DFT results

According to r2SCAN, a self-trapped hole in AgCuGeSe3 (space group Cc) (remark: no self-trapped carrier was found) has an E<sub>trap</sub> of 0.00 eV.
According to r2SCAN, the (10-11) Ta<sub>5</sub>S<sub>8</sub> surface (space group P6<sub>3</sub>/mmc, #194) (terminated by a half layer of S, with 2 S and 4 Ta beneath) has an E<sub>vac</sub> − E<sub>F</sub> of 4.5 eV.
At the r2SCAN+U level, the (100) surface of LaCu3Fe4O12 (space group Im-3) (ending in half a plane of Fe over 2 O, from the bulk band edges) shows an electron affinity (EA) of 5.5 eV.
At the HSE06 level, an iron interstitial in cubic Dy<sub>2</sub>O<sub>3</sub> (remark: 4f levels left out) shows an acceptor ionization energy (0/-) of 5.22 eV and a (0/-) thermodynamic transition level below the conduction band edge of 0.27 eV.
According to r2SCAN, the (010) Ti<sub>3</sub>Pt<sub>5</sub> surface (space group Ibam, #72) (terminated by a half layer of Pt, with a half layer of Pt and Ti beneath) has a displacement of surface platinum atoms away from the middle of the slab of -0.20 angstrom.
According to r2SCAN+rVV10, a random alloy of Cd0.75Sn0.25S (space group P63mc) (remark: The cell didn't keep the structure that is given, since its atoms moved up to 2.0 Å from their sites and it was strained by 5%, so its values are those of a distorted form) has a mean atomic volume of 26 Å^3/atom.
According to r2SCAN, the (10-11) HgCd<sub>2</sub>O<sub>3</sub> surface (space group R-3m, #166) (terminated by a half layer of O, with Cd beneath) has an average surface stress (f<sub>xx</sub> + f<sub>yy</sub>)/2 (positive in tension) of 0.2 N/m.
According to r2SCAN+rVV10, the (010) BaAu<sub>2</sub>GeSe<sub>4</sub> surface (space group I222, #23) (terminated by 2 Se, with BaAu<sub>2</sub>Ge beneath) has a displacement of surface selenium atoms away from the middle of the slab of 0.07 angstrom.
At the DD-RSH-CAM level, a bromine vacancy in ordered Cs<sub>0.4</sub>Rb<sub>0.6</sub>Br (space group C2/m, #12) (Wyckoff 2d, x = 0, y = 0.5, z = 0.5) shows a (+/0) thermodynamic transition level above the valence band edge of 6.37 eV, a donor ionization energy (+/0) of 1.05 eV, an acceptor ionization energy (0/-) of 6.99 eV and a (0/-) thermodynamic transition level below the conduction band edge of 0.43 eV.
According to r2SCAN, the (110) columbite-type ZnV<sub>2</sub>O<sub>6</sub> surface (O-terminated, with O and V beneath) has a filled surface-state level above E<sub>v</sub> of 0.64 eV and an average surface stress (f<sub>xx</sub> + f<sub>yy</sub>)/2 (positive in tension) of 0.0 N/m.
According to r2SCAN, the (001) Sc<sub>2</sub>SbSe surface (space group Pnma, #62) (Sc-terminated, with Sb beneath) has an E<sub>vac</sub> − E<sub>F</sub> of 2.4 eV.
At the HSE06 level, a randomly substituted solid solution of Cd<sub>0.25</sub>Ge<sub>0.75</sub>Se (space group Pnma, #62) (remark: The cell didn't keep the structure that is given, since its atoms moved up to 2.6 Å from their sites and it was strained by 11%, so its values are those of a distorted form) shows a calculated band gap of 1.4 eV.
At the HSE06 level, the (10-14) KScO<sub>2</sub> surface (space group R-3m, #166) (O-terminated, with KSc beneath, from the bulk band edges) shows an ionization potential of 4.9 eV.
At the r2SCAN with HSE06 band edges level, an oxygen vacancy in Zn<sub>2</sub>Ti<sub>3</sub>O<sub>8</sub> (space group P4<sub>3</sub>32, #212) (on the 24e position, fractional coordinates 0.11, 0.14, 0.39) (remark: further charges may be stable) shows a full width at half maximum of the emission band at room temperature for hole capture at charge 0 of 0.66 eV.
According to r2SCAN, the (10-11) Zr<sub>5</sub>Sb<sub>3</sub>P surface (space group P6<sub>3</sub>/mcm, #193) (Zr<sub>2</sub>P-terminated, with ZrSb beneath) has an E<sub>vac</sub> − E<sub>F</sub> of 3.8 eV.
According to r2SCAN, the (110) face of AuMn3N (space group Pm-3m) (outermost layer half a plane of Mn, subsurface MnAuN) has a γ<sub>surf</sub> of 1.9 J m⁻².
According to r2SCAN+rVV10, C<sub>10</sub>H<sub>8</sub>Cl<sub>2</sub>Cu<sub>2</sub>N<sub>2</sub> (space group P2<sub>1</sub>/c, #14) has an E<sub>exfol</sub> of 19.1 meV Å⁻², an exfoliation energy of 37 meV atom⁻¹, a single-layer ionisation potential of 3.82 eV and an E<sub>vac</sub> − E<sub>CBM</sub> (monolayer) of 3.21 eV.
According to r2SCAN+rVV10, ScAt3 (space group C2/m) has a single-layer ionisation potential of 5.87 eV, an E<sub>vac</sub> − E<sub>CBM</sub> (monolayer) of 3.81 eV, a vertical distance between the top and bottom atoms of a layer of 3.48 angstrom, an interlayer distance in the bulk crystal of 7.04 angstrom and a closest interlayer contact distance of 4.30 angstrom.
According to HSE06, a strontium vacancy in Sr<sub>2</sub>BiScO<sub>6</sub> (space group P2<sub>1</sub>/c, #14) has a (2+/+) thermodynamic transition level above the valence band edge of 0.70 eV and a (2+/+) thermodynamic transition level below the conduction band edge of 3.00 eV.
At the r2SCAN with HSE06 band edges level, a niobium vacancy in BaAlNbO<sub>5</sub> (space group C2/c, #15) (remark: further charges may be stable) shows a (3-/5-) thermodynamic transition level above the valence band edge of 2.99 eV and a (3-/5-) thermodynamic transition level below the conduction band edge of 1.49 eV.
At the r2SCAN with HSE06 band edges level, a tin-for-bismuth substitution in Bi<sub>2</sub>O<sub>3</sub> (space group P2<sub>1</sub>/c, #14) (on the 4e position, fractional coordinates 0.21, 0.59, 0.07) shows a (+/-) thermodynamic transition level above the valence band edge of 1.59 eV and a (+/-) thermodynamic transition level below the conduction band edge of 1.74 eV.
At the r2SCAN with HSE06 band edges level, a nitrogen vacancy in sinoite (Si<sub>2</sub>ON<sub>2</sub>) (remark: further charges may be stable) shows a number of unpaired spins in charge state +1 of 0.00, a number of unpaired spins in charge state 0 of 1, a number of unpaired spins in charge state -1 of 0.00 and a number of unpaired spins in charge state -2 of 1.
At the DD-RSH-CAM level, a hydrogen interstitial in Zn<sub>4</sub>V<sub>2</sub>O<sub>9</sub> (space group P2<sub>1</sub>, #4) shows a (+/0) thermodynamic transition level above the valence band edge of 2.89 eV and a donor ionization energy (+/0) of 2.76 eV.
At the r2SCAN with HSE06 band edges level, a fluorine-for-oxygen substitution in CsPbAsO<sub>4</sub> (space group P2<sub>1</sub>/m, #11) (on the 2e position, fractional coordinates 0.91, 0.25, 0.69) shows a luminescence band width at room temperature for capture of an electron by the defect with charge 0 of 0.78 eV.